Relaxed structures from a DFT study of Ga on Hf's site near the interface of amorphous HfO2 on amorphous InGaZn4O7

They can include metastable forms and reference structures, such as a clean host or a free molecule. Learned potentials proposed many of the starting structures, and made any amorphous part.

A periodic cell (Ga12Hf39In11O157Zn44, charge +1), relaxed in r2SCAN:
263
Lattice="11 0 0 0 11 0 0 0 26.5684" pbc="T T T"
O 4.38 8.657 0.105
O 10.949 7.093 0.596
In 1.45 2.611 0.749
O 2.95 6.532 0.654
O 6.75 9.017 0.905
O 9.707 9.524 0.925
Zn 0.103 10.887 0.912
Zn 7.326 7.157 1.133
O 1.847 10.044 1.167
O 6.145 5.594 1.31
Zn 2.837 8.436 1.416
Zn 5.926 1.735 1.48
O 1.348 4.546 1.534
O 5.111 10.99 1.51
In 7.982 10.511 1.634
O 10.826 1.61 1.92
Zn 4.404 6.065 1.986
Zn 3.251 0.115 2.061
Zn 10.161 7.948 2.21
O 7.787 1.43 2.389
O 2.565 1.898 2.427
O 5.368 3.257 2.452
Zn 5.491 9.174 2.503
O 8.87 4.149 2.646
Ga 9.295 2.389 2.737
Zn 6.895 4.381 2.678
O 8.404 7.287 2.788
O 4.168 7.854 2.851
Zn 1.465 5.22 3.279
O 3.471 5.442 3.621
O 6.997 9.955 3.586
Zn 0.966 1.885 3.663
In 3.72 3.228 3.675
O 0.09 6.54 3.666
O 10.24 9.201 3.923
O 3.927 10.633 3.942
In 9.018 5.73 4.114
Zn 5.738 0.254 4.364
O 1.726 3.545 4.448
O 9.988 1.917 4.467
Zn 8.19 8.727 4.483
O 7.054 4.908 4.59
Ga 3.588 7.074 4.616
O 2.162 8.389 4.557
Zn 10.142 10.978 4.714
Ga 0.38 7.984 4.785
O 5.019 2.105 4.981
O 1.252 0.334 5.064
Ga 2.719 10.07 5.144
Zn 6.36 3.393 5.476
O 8.255 7.213 5.672
O 5.043 7.43 5.68
O 10.035 4.984 5.848
Zn 1.04 4.709 5.921
Zn 9.559 3.089 6.082
Zn 6.503 6.174 6.079
O 8.874 10.422 6.081
O 2.375 6.13 6.247
O 5.982 10.889 6.357
Ga 1.175 1.386 6.616
O 0.075 7.961 6.588
Zn 4.657 1.362 6.734
O 7.763 2.447 6.701
Zn 5.349 9.022 6.735
Ga 7.667 0.533 6.915
O 0.445 3.024 6.92
O 5.345 4.54 6.867
O 3.288 9.534 6.856
In 9.453 6.593 7.325
O 2.844 1.17 7.377
Zn 10.176 9.6 7.36
Zn 3.698 5.326 7.474
Zn 1.976 7.687 7.552
O 0.094 0.329 7.683
O 7.622 5.547 7.969
O 6.338 8.373 8.33
In 6.573 3.685 8.414
Ga 2.663 10.495 8.444
O 5.223 2.052 8.479
O 7.689 0.301 8.729
Zn 0.636 3.91 8.716
O 10.685 5.597 8.725
O 9.389 8.42 8.741
O 3.485 6.922 8.832
O 1.464 9.121 8.828
O 2.6 4.178 8.876
Zn 3.31 2.387 9.198
Ga 0.234 0.952 9.423
Zn 4.626 8.384 9.431
Zn 5.74 0.576 9.6
In 6.734 6.488 9.599
O 4.194 10.281 9.574
O 2.039 0.805 9.813
O 10.674 2.622 9.811
In 7.7 9.376 9.788
O 5.343 4.92 10.025
In 10.943 8.966 10.293
Zn 8.266 1.377 10.415
O 7.362 3.142 10.399
In 3.287 5.534 10.445
O 10.1 10.904 10.368
Ga 10.282 5.939 10.462
O 6.048 8.027 10.84
O 8.429 6.143 10.873
O 4.07 2.12 11.028
O 6.894 0.013 11.079
O 0.538 7.137 11.064
Zn 5.567 3.378 11.358
In 3.326 0.006 11.512
O 8.933 8.894 11.491
Zn 8.416 4.287 11.624
O 10.418 4.572 11.718
Zn 10.773 2.644 11.77
O 1.582 9.822 11.922
O 2.292 4.612 12.082
O 3.704 6.919 12.077
Zn 2.06 7.979 12.161
Zn 9.426 10.649 12.236
O 9.08 1.617 12.281
Zn 2.741 2.681 12.397
Zn 8.299 7.408 12.533
Ga 5.163 7.966 12.55
O 4.702 9.756 12.584
Zn 6.375 10.795 12.928
O 1.012 1.84 12.981
Zn 0.576 5.453 13.059
O 5.136 4.025 13.168
O 6.541 7.044 13.401
O 3.707 0.961 13.451
O 8.181 4.12 13.553
Zn 3.474 5.124 13.637
Zn 1.048 10.885 13.689
O 6.535 1.625 13.783
Ga 8.263 2.287 13.846
O 1.388 7.129 13.766
O 9.538 6.684 13.874
O 10.207 9.991 13.876
Zn 6.481 5.104 13.952
Zn 10.743 8.138 14.302
O 7.145 9.599 14.281
O 2.947 3.222 14.399
O 10.936 4.284 14.635
Zn 4.075 10.277 14.588
Hf 4.799 2.244 14.679
O 4.508 8.211 14.722
O 2.183 9.75 14.892
Hf 1.135 2.705 14.998
O 9.304 1.534 15.167
Hf 9.277 5.27 15.323
Hf 2.572 7.728 15.405
Hf 8.729 10.339 15.359
O 3.086 5.767 15.47
Hf 6.496 7.849 15.507
O 0.965 0.873 15.631
O 7.253 5.899 15.596
O 4.761 0.686 16.016
O 5.089 3.77 16.051
O 0.628 7.978 16.14
O 8.453 8.357 16.106
O 8.201 3.772 16.23
O 7.534 0.466 16.554
O 10.218 10.026 16.638
O 1.842 3.301 16.828
Hf 1.288 10.265 16.864
O 5.375 6.546 17.019
O 5.865 9.091 17.009
Hf 3.384 4.639 17.15
O 9.809 6.028 17.114
Hf 8.752 2.068 17.194
O 2.889 8.737 17.198
Hf 6.596 4.707 17.359
Hf 10.065 8.036 17.432
Hf 5.835 0.053 17.662
O 1.918 0.66 18.126
O 10.261 3.511 18.058
Hf 4.476 7.909 18.182
O 10.129 1.035 18.344
O 7.239 2.815 18.3
O 2.999 6.212 18.407
Hf 0.903 2.283 18.535
O 4.895 4.247 18.516
O 0.313 9.346 18.64
O 7.687 5.789 18.749
O 8.754 8.614 18.943
O 7.472 0.213 19.023
O 4.713 9.858 18.983
O 5.095 1.451 19.217
O 2.314 3.767 19.222
Hf 9.575 5.089 19.182
O 0.293 6.771 19.342
Hf 9.341 10.566 19.582
O 5.615 7.389 19.85
Hf 4.186 3.19 20.088
Hf 1.844 5.598 20.14
Hf 7.202 1.945 20.249
Hf 7.655 7.624 20.298
O 8.646 3.582 20.37
Hf 1.023 8.673 20.363
O 0.616 1.995 20.57
O 2.394 10.186 20.626
Hf 4.342 10.935 20.581
O 10.926 4.631 20.767
O 2.684 7.472 20.79
O 8.95 1.075 20.884
O 8.94 6.321 20.971
O 3.271 1.641 21.139
O 5.92 3.352 21.108
O 10.857 10.279 21.056
O 3.521 4.832 21.272
O 8.356 9.489 21.317
O 6.154 0.513 21.44
Hf 9.969 2.693 21.604
Hf 4.71 7.359 21.699
Hf 1.537 0.609 21.813
O 4.762 9.402 21.892
O 10.966 7.804 22.009
O 6.745 7.947 22.181
O 1.408 5.732 22.418
Hf 10.214 5.84 22.486
O 5.785 5.859 22.641
Hf 6.673 10.012 22.666
O 7.954 2.561 22.767
Hf 6.535 4.037 22.947
Hf 9.968 9.813 22.932
O 10.898 1.121 23.032
O 1.262 9.608 23.06
O 10.408 3.883 23.244
Hf 2.925 4.532 23.249
O 3.603 7.295 23.393
Hf 1.567 7.595 23.418
O 2.754 0.441 23.487
O 8.313 5.44 23.517
O 4.671 3.454 23.58
O 8.327 10.855 23.622
O 2.046 2.863 23.674
O 8.943 8.205 23.788
Hf 7.145 7.095 24.122
O 5.757 0.648 24.21
Hf 3.955 1.717 24.492
Ga 0.262 2.402 24.51
O 0.022 6.676 24.53
O 6.141 8.934 24.503
Hf 7.744 1.482 24.668
Zn 9.043 4.067 24.779
O 2.578 5.608 24.911
O 7.043 3.511 25.009
O 10.705 9.785 24.951
Hf 1.831 10.38 25.002
O 9.489 2.212 25.247
O 2.129 8.371 25.237
O 5.635 6.162 25.251
Hf 3.934 7.178 25.472
O 3.678 0.057 25.744
Hf 9.892 8.085 25.704
O 0.479 3.864 25.788
O 1.006 1.087 25.856
O 8.191 7.051 25.944
O 3.38 2.902 26.122
Hf 5.54 10.224 26.057
O 4.84 2.693 26.32
Zn 5.901 4.47 26.268
O 7.181 0.542 26.415
Hf 1.167 5.656 26.439

A periodic cell (Ga12Hf39In11O157Zn44, charge +2, net moment 1 μB), relaxed in r2SCAN:
263
Lattice="11 0 0 0 11 0 0 0 26.5684" pbc="T T T"
O 4.383 8.657 0.096
O 10.991 7.157 0.602
O 2.913 6.585 0.689
In 1.175 2.644 0.771
O 6.74 9.031 0.905
O 9.677 9.507 0.933
Zn 0.074 10.842 0.903
O 1.851 10.066 0.999
Zn 7.356 7.194 1.149
O 6.156 5.64 1.358
Zn 2.835 8.472 1.423
O 5.085 0.001 1.492
Zn 6.038 1.682 1.512
O 1.31 4.561 1.504
In 7.982 10.48 1.681
O 10.727 1.549 1.926
Zn 3.224 0.169 1.979
Zn 4.39 6.104 1.987
Zn 10.161 7.936 2.228
O 2.477 1.925 2.338
O 5.348 3.231 2.345
O 7.768 1.371 2.503
Zn 5.459 9.185 2.503
O 8.836 4.127 2.65
Zn 6.85 4.369 2.711
Ga 9.251 2.373 2.812
O 8.407 7.289 2.799
O 4.139 7.874 2.86
Zn 1.464 5.224 3.263
In 3.704 3.213 3.603
O 3.471 5.43 3.596
O 6.959 9.926 3.596
Zn 0.959 1.869 3.68
O 0.083 6.532 3.66
O 10.237 9.203 3.92
O 3.873 10.679 3.893
In 8.998 5.727 4.121
Zn 5.7 0.252 4.351
O 1.722 3.543 4.413
O 10 1.916 4.498
O 2.146 8.392 4.54
Zn 8.176 8.749 4.536
O 7.031 4.902 4.592
Ga 3.56 7.055 4.636
Zn 10.145 10.968 4.741
Ga 0.37 7.978 4.785
O 4.998 2.124 4.939
O 1.237 0.335 5.059
Ga 2.71 10.072 5.123
Zn 6.341 3.391 5.5
O 8.243 7.203 5.676
O 5.033 7.428 5.67
O 10.029 4.984 5.843
Zn 1.037 4.707 5.899
Zn 9.552 3.096 6.116
Zn 6.488 6.176 6.092
O 8.845 10.392 6.068
O 2.38 6.134 6.212
O 5.957 10.901 6.336
Ga 1.163 1.392 6.614
O 0.068 7.956 6.585
Zn 4.64 1.386 6.709
O 7.754 2.441 6.69
Zn 5.333 9.024 6.725
O 3.278 9.537 6.835
Ga 7.649 0.527 6.901
O 0.454 3.041 6.913
O 5.331 4.542 6.871
In 9.444 6.593 7.329
O 2.833 1.17 7.359
Zn 10.175 9.601 7.366
Zn 3.684 5.33 7.475
Zn 1.965 7.698 7.546
O 0.045 0.358 7.663
O 7.612 5.544 7.966
O 6.327 8.375 8.314
In 6.551 3.692 8.428
Ga 2.661 10.502 8.431
O 5.207 2.054 8.463
O 7.673 0.301 8.714
Zn 0.633 3.917 8.717
O 10.68 5.602 8.723
O 9.378 8.42 8.737
O 3.46 6.931 8.819
O 1.433 9.149 8.799
O 2.596 4.188 8.873
Zn 3.3 2.394 9.195
Ga 0.221 0.961 9.411
Zn 4.618 8.385 9.417
Zn 5.73 0.576 9.582
In 6.732 6.494 9.596
O 4.183 10.282 9.564
O 2.028 0.814 9.794
O 10.671 2.632 9.81
In 7.691 9.381 9.78
O 5.334 4.93 10.024
In 10.934 8.975 10.289
Zn 8.255 1.382 10.405
O 7.35 3.147 10.402
In 3.277 5.544 10.445
O 10.086 10.912 10.353
Ga 10.28 5.946 10.461
O 6.046 8.04 10.826
O 8.426 6.149 10.869
O 4.059 2.128 11.025
O 6.883 0.021 11.067
O 0.539 7.148 11.052
Zn 5.556 3.386 11.365
In 3.318 0.019 11.504
O 8.927 8.903 11.486
Zn 8.415 4.293 11.62
O 10.417 4.581 11.719
Zn 10.773 2.651 11.769
O 1.573 9.839 11.918
O 2.294 4.622 12.092
O 3.696 6.938 12.059
Zn 2.055 7.996 12.151
Zn 9.419 10.66 12.223
O 9.075 1.628 12.27
Zn 2.739 2.689 12.404
Zn 8.293 7.415 12.524
Ga 5.157 7.979 12.529
O 4.69 9.766 12.577
Zn 6.36 10.808 12.915
O 1.007 1.857 13
Zn 0.58 5.459 13.055
O 5.131 4.035 13.175
O 6.528 7.054 13.389
O 3.705 0.976 13.451
O 8.18 4.132 13.554
Zn 3.47 5.13 13.655
Zn 1.039 10.908 13.688
O 6.527 1.633 13.777
Ga 8.254 2.297 13.829
O 1.384 7.142 13.756
Zn 6.479 5.115 13.949
O 9.527 6.699 13.872
O 10.202 10.01 13.866
Zn 10.737 8.154 14.276
O 7.126 9.608 14.271
O 2.953 3.237 14.408
O 10.939 4.303 14.643
Zn 4.066 10.29 14.582
Hf 4.799 2.253 14.687
O 4.493 8.223 14.72
O 2.17 9.782 14.903
Hf 1.143 2.733 15.012
O 9.284 1.541 15.156
Hf 9.273 5.282 15.317
Hf 8.712 10.361 15.338
Hf 2.559 7.745 15.394
O 3.075 5.786 15.493
Hf 6.484 7.86 15.485
O 7.245 5.913 15.596
O 0.941 0.913 15.667
O 4.756 0.691 16.019
O 5.093 3.781 16.066
O 0.61 8.002 16.122
O 8.434 8.373 16.089
O 8.204 3.787 16.24
O 7.524 0.475 16.554
O 10.191 10.05 16.626
O 1.864 3.33 16.848
Hf 1.267 10.275 16.86
O 5.356 6.521 17.029
O 5.856 9.085 16.999
O 9.802 6.039 17.116
Hf 8.758 2.072 17.182
Hf 3.403 4.672 17.178
O 2.877 8.721 17.204
Hf 6.599 4.709 17.36
Hf 10.03 8.054 17.393
Hf 5.831 0.046 17.656
O 1.921 0.648 18.137
O 10.266 3.516 18.061
Hf 4.475 7.904 18.177
O 10.127 1.041 18.345
O 7.247 2.807 18.301
Hf 0.917 2.283 18.518
O 4.91 4.236 18.539
O 3.017 6.223 18.484
O 0.287 9.337 18.612
O 7.693 5.801 18.772
O 8.751 8.592 18.949
O 7.469 0.191 19.019
O 4.733 9.836 18.993
O 5.098 1.436 19.23
Hf 9.589 5.086 19.185
O 2.326 3.751 19.263
O 0.321 6.75 19.369
Hf 9.337 10.556 19.564
O 5.6 7.361 19.865
Hf 4.204 3.178 20.105
Hf 7.203 1.929 20.232
Hf 1.854 5.569 20.192
Hf 7.66 7.579 20.287
Hf 1 8.634 20.326
O 8.642 3.572 20.383
O 0.625 1.978 20.553
O 2.4 10.142 20.597
Hf 4.348 10.899 20.59
O 10.932 4.616 20.771
O 8.946 1.058 20.882
O 2.626 7.463 20.944
O 8.942 6.295 21.002
O 10.862 10.256 21.025
O 5.938 3.317 21.142
O 3.287 1.611 21.162
O 3.579 4.854 21.284
O 8.39 9.478 21.34
O 6.161 0.475 21.431
Hf 9.982 2.671 21.585
Hf 4.746 7.321 21.718
Hf 1.531 0.565 21.76
O 4.739 9.363 21.939
O 10.966 7.776 21.986
O 6.761 7.947 22.176
O 1.409 5.664 22.469
Hf 10.231 5.811 22.506
O 5.891 5.842 22.652
Hf 6.693 10.004 22.671
O 7.981 2.526 22.815
Hf 9.975 9.803 22.905
O 10.921 1.105 23.001
Hf 6.595 4.01 22.972
O 1.222 9.612 23.051
O 10.44 3.83 23.231
Hf 3.015 4.583 23.283
Hf 1.62 7.606 23.311
O 3.614 7.017 23.398
O 2.734 0.408 23.456
O 4.728 3.439 23.61
O 8.387 5.401 23.597
O 8.345 10.821 23.656
O 2.12 2.903 23.754
O 8.991 8.187 23.791
Hf 7.19 7.085 24.112
O 5.783 0.614 24.177
Hf 3.974 1.645 24.384
Ga 0.308 2.4 24.443
O 0.113 6.718 24.534
O 6.179 8.921 24.507
Hf 7.794 1.472 24.681
Zn 9.211 4.066 24.899
O 10.74 9.819 25.003
Hf 1.827 10.373 25.016
O 7.1 3.508 25.082
O 2.675 5.445 25.071
O 2.246 8.374 25.112
O 9.546 2.126 25.239
O 5.684 6.191 25.263
Hf 3.936 7.133 25.502
O 3.709 0.089 25.714
Hf 9.916 8.102 25.703
O 1.079 1.178 25.823
O 0.266 3.954 25.781
O 8.222 7.051 25.961
Hf 5.555 10.208 26.049
O 4.864 2.701 26.25
O 3.53 2.829 26.171
Zn 6.162 4.604 26.31
Hf 1.148 5.693 26.418
O 7.148 0.599 26.467

A periodic cell (Ga12Hf39In11O157Zn44, charge +3), relaxed in r2SCAN:
263
Lattice="11 0 0 0 11 0 0 0 26.5684" pbc="T T T"
O 4.378 8.67 0.103
O 10.954 7.104 0.598
O 2.949 6.545 0.659
In 1.38 2.626 0.761
O 6.736 9.015 0.925
O 9.698 9.519 0.935
Zn 0.095 10.875 0.927
Zn 7.334 7.164 1.146
O 1.855 10.055 1.105
O 6.153 5.602 1.329
Zn 2.834 8.443 1.422
Zn 6.002 1.713 1.467
O 1.345 4.558 1.53
O 5.117 10.992 1.506
In 7.987 10.491 1.667
O 10.811 1.599 1.932
Zn 3.251 0.131 2.027
Zn 4.398 6.079 1.988
Zn 10.159 7.937 2.218
O 7.793 1.407 2.428
O 2.558 1.908 2.393
O 5.387 3.232 2.418
Zn 5.47 9.181 2.53
O 8.858 4.142 2.656
Zn 6.89 4.376 2.696
Ga 9.291 2.383 2.769
O 8.399 7.285 2.795
O 4.156 7.855 2.857
Zn 1.469 5.218 3.28
O 3.485 5.427 3.614
O 6.987 9.943 3.597
Zn 0.974 1.878 3.667
In 3.726 3.223 3.654
O 0.088 6.534 3.663
O 10.235 9.195 3.926
O 3.924 10.631 3.913
In 9.021 5.73 4.119
Zn 5.73 0.257 4.365
O 1.733 3.538 4.436
O 9.996 1.912 4.484
Zn 8.19 8.75 4.533
O 7.048 4.895 4.593
Ga 3.58 7.055 4.635
O 2.161 8.382 4.552
Zn 10.153 10.971 4.724
Ga 0.382 7.979 4.784
O 5.016 2.108 4.967
O 1.258 0.332 5.054
Ga 2.724 10.064 5.128
Zn 6.37 3.372 5.493
O 8.235 7.197 5.675
O 5.05 7.42 5.68
O 10.033 4.982 5.85
Zn 1.041 4.703 5.914
Zn 9.563 3.087 6.098
Zn 6.499 6.158 6.096
O 8.859 10.393 6.067
O 2.385 6.128 6.23
O 5.975 10.891 6.356
Ga 1.174 1.386 6.606
O 0.069 7.948 6.585
Zn 4.652 1.365 6.728
O 7.764 2.44 6.702
Zn 5.348 9.017 6.733
O 3.293 9.532 6.842
Ga 7.667 0.524 6.906
O 0.453 3.028 6.918
O 5.347 4.542 6.865
In 9.45 6.585 7.331
O 2.841 1.168 7.368
Zn 10.181 9.593 7.357
Zn 3.692 5.32 7.478
Zn 1.971 7.684 7.546
O 0.076 0.334 7.664
O 7.608 5.551 7.968
O 6.336 8.371 8.335
In 6.569 3.687 8.427
Ga 2.663 10.494 8.425
O 5.209 2.058 8.481
O 7.688 0.299 8.72
Zn 0.631 3.906 8.717
O 10.681 5.592 8.728
O 9.387 8.415 8.737
O 3.474 6.92 8.829
O 1.458 9.126 8.811
O 2.599 4.178 8.874
Zn 3.3 2.385 9.196
Ga 0.224 0.948 9.407
Zn 4.618 8.383 9.422
Zn 5.748 0.565 9.572
In 6.726 6.493 9.608
O 4.191 10.282 9.566
O 2.032 0.806 9.798
O 10.662 2.616 9.805
In 7.705 9.375 9.783
O 5.339 4.92 10.028
In 10.942 8.958 10.281
Zn 8.27 1.377 10.408
O 7.357 3.138 10.404
In 3.282 5.535 10.443
O 10.099 10.894 10.358
Ga 10.279 5.936 10.464
O 6.023 8.036 10.848
O 8.424 6.143 10.873
O 4.053 2.121 11.043
O 6.889 0.012 11.065
O 0.54 7.135 11.059
Zn 5.567 3.379 11.363
In 3.31 0.002 11.48
O 8.929 8.893 11.493
Zn 8.416 4.286 11.623
O 10.417 4.568 11.717
Zn 10.77 2.639 11.761
O 1.584 9.82 11.924
O 2.297 4.599 12.083
O 3.696 6.91 12.098
Zn 2.046 7.972 12.164
Zn 9.44 10.645 12.23
O 9.08 1.609 12.276
Zn 2.745 2.678 12.409
Zn 8.294 7.407 12.531
Ga 5.155 7.968 12.557
O 4.707 9.781 12.594
Zn 6.411 10.795 12.913
O 1.011 1.843 12.981
Zn 0.569 5.444 13.061
O 5.138 4.024 13.174
O 6.533 7.048 13.409
O 3.662 0.946 13.457
O 8.182 4.118 13.554
Zn 3.483 5.14 13.624
Zn 1.052 10.886 13.685
O 6.529 1.624 13.773
Ga 8.263 2.285 13.836
O 1.378 7.119 13.77
Zn 6.487 5.107 13.95
O 9.531 6.68 13.871
O 10.21 9.994 13.879
Zn 10.731 8.136 14.288
O 7.146 9.6 14.278
O 2.957 3.204 14.385
O 10.938 4.279 14.638
Zn 4.081 10.265 14.556
Hf 4.816 2.258 14.694
O 4.5 8.235 14.712
O 2.19 9.749 14.883
Hf 1.131 2.7 14.998
O 9.304 1.536 15.162
Hf 9.279 5.267 15.32
Hf 2.561 7.723 15.404
Hf 8.729 10.347 15.354
O 3.094 5.765 15.463
Hf 6.509 7.85 15.507
O 0.96 0.866 15.629
O 7.256 5.901 15.601
O 4.759 0.663 15.982
O 5.096 3.758 16.057
O 0.618 8 16.13
O 8.457 8.36 16.103
O 8.203 3.773 16.232
O 7.526 0.476 16.543
O 10.207 10.039 16.653
O 1.853 3.303 16.817
Hf 1.289 10.262 16.866
O 5.367 6.542 17.011
O 5.867 9.087 17.005
O 9.813 6.023 17.117
Hf 8.75 2.068 17.185
Hf 3.388 4.65 17.16
O 2.885 8.733 17.192
Hf 6.602 4.716 17.362
Hf 10.062 8.03 17.435
Hf 5.832 0.048 17.652
O 1.925 0.657 18.123
O 10.26 3.502 18.07
Hf 4.475 7.91 18.178
O 10.135 1.031 18.339
O 7.243 2.822 18.297
O 2.995 6.219 18.413
Hf 0.914 2.284 18.532
O 4.9 4.252 18.518
O 0.315 9.34 18.634
O 7.69 5.802 18.757
O 8.755 8.609 18.946
O 7.474 0.21 19.009
O 4.713 9.857 18.977
O 5.095 1.452 19.209
O 2.319 3.769 19.216
Hf 9.58 5.092 19.19
O 0.288 6.762 19.344
Hf 9.337 10.559 19.582
O 5.611 7.385 19.848
Hf 4.186 3.19 20.086
Hf 1.846 5.598 20.146
Hf 7.198 1.946 20.227
Hf 7.653 7.61 20.29
O 8.639 3.587 20.381
Hf 1.023 8.672 20.358
O 0.619 1.995 20.564
O 2.395 10.181 20.625
Hf 4.343 10.933 20.576
O 10.928 4.628 20.775
O 2.676 7.472 20.808
O 8.948 1.086 20.873
O 8.938 6.316 20.984
O 3.276 1.639 21.145
O 5.925 3.345 21.109
O 10.858 10.282 21.053
O 3.529 4.834 21.269
O 8.363 9.497 21.322
O 6.159 0.513 21.43
Hf 9.977 2.697 21.601
Hf 4.713 7.362 21.697
Hf 1.535 0.605 21.806
O 4.762 9.403 21.895
O 10.97 7.806 22.003
O 6.75 7.949 22.176
O 1.41 5.728 22.427
Hf 10.221 5.849 22.493
O 5.8 5.861 22.644
Hf 6.679 10.014 22.654
O 7.968 2.564 22.806
Hf 6.531 4.037 22.935
Hf 9.974 9.805 22.929
O 10.902 1.137 23.029
O 1.246 9.616 23.07
O 10.415 3.884 23.25
Hf 2.941 4.544 23.251
O 3.607 7.261 23.394
Hf 1.578 7.604 23.403
O 2.751 0.426 23.486
O 8.317 5.431 23.538
O 4.685 3.453 23.588
O 8.333 10.844 23.638
O 2.075 2.868 23.693
O 8.96 8.192 23.784
Hf 7.15 7.105 24.119
O 5.767 0.649 24.201
Hf 3.96 1.692 24.452
Ga 0.279 2.411 24.502
O 0.042 6.686 24.532
O 6.15 8.941 24.502
Hf 7.753 1.466 24.67
Zn 9.042 4.048 24.755
O 2.606 5.581 24.937
O 7.043 3.512 25.037
O 10.707 9.798 24.971
Hf 1.825 10.379 25.022
O 2.145 8.371 25.223
O 9.493 2.22 25.257
O 5.649 6.177 25.259
Hf 3.935 7.177 25.476
O 3.692 0.084 25.745
Hf 9.899 8.09 25.707
O 0.472 3.875 25.784
O 1.021 1.114 25.852
O 8.182 7.077 25.955
O 3.45 2.889 26.134
Hf 5.54 10.223 26.054
O 4.857 2.732 26.32
Zn 5.962 4.52 26.28
O 7.165 0.569 26.445
Hf 1.17 5.668 26.434
